Crystal & Symmetry & Case & Theory & Remark & Result \\
\hline
AgIn$_{2}$GaF$_{6}$ & P$\bar{3}$m1 & - & DFT-PBEsol & - & m$_{e}$* 0.54 m_0 \\
Sr$_{2}$CoZnO$_{2}$Se$_{2}$ & P3m1 & ε = -1.5% along [11$\bar{2}$0], all other strain components zero & DFT-HSE06 & not the ground state & lowest q = 0 optical phonon frequency ν$_{opt}$ (minus sign if imaginary) 55.19 cm^-1 \\
BaMgCu2V2O8 & P-3 & - & DFT-PBEsol & - & cell volume per atom 12.2 Å3/atom \\
Cd$_{2}$Zn$_{4}$S$_{5}$Se & R3m & - & Stillinger-Weber (force field) & without LO-TO splitting & maximum zone-center phonon frequency (no LO-TO splitting) 454 cm^-1 \\
HfGeO4 & I41/a & +1.2% uniaxial strain along [100] & DFT-r2SCAN & without LO-TO splitting & maximum zone-center phonon frequency (no LO-TO splitting) 794 cm^-1 \\
CdHgSeTe & Pm & +1.6% uniaxial strain along [001] & DFT-HSE06 & - & cell volume per atom 32.4 Å3/atom \\
orthorhombic ordered In$_{0.2}$Ga$_{0.2}$Al$_{0.6}$As & Imm2, no. 44 & - & DFT-HSE06 & - & longitudinal acoustic velocity (polycrystalline average) 5.333 km s⁻¹; isotropic aggregate V$_{S}$ 3.049 km s⁻¹; Debye temperature from elastic constants 349.8 K \\
SrMn$_{2}$H$_{6}$ & P6/mmm & - & DFT-PBEsol & - & bulk elastic modulus 57 GPa \\
Cr$_{4}$Zn & I4/m & - & MACE-MPA-0 (machine-learned potential) & without LO-TO splitting & maximum zone-center phonon frequency (no LO-TO splitting) 198 cm^-1 \\
CaB$_{2}$SiS$_{6}$ & P1 & - & DSH & - & calculated minimum direct band gap 4.389 eV \\
CaAlGa$_{3}$O$_{7}$ & P1 & uniaxial [010] strain of -1% & DFT-HSE06 & - & cell parameter a 5.584 angstrom; unit-cell parameter b 7.863 angstrom; length of lattice vector c 7.994 angstrom; crystallographic density D$_{x}$ 4.050 g/cc; nearest-neighbor distance averaged over all atoms 1.834 angstrom; shortest bond length from O to its first coordination sphere 1.730 angstrom \\
Mg4IrRhGe2 & P-6m2 & - & DFT-HSE06 & - & calculated band gap 0.00 eV \\